Calculated properties

When AuSc₇In₈F₄₈ in R3̄, #148 is calculated with PBE0, the V/N is 16.6 A^3/atom.